Calculated properties

formula, symmetry, method, energy of mixing from MgS and CdS in the F-43m structure [meV/atom]
MgCd3S4, P-43m, PET-MAD-S 1.6 (machine-learned potential), -1.142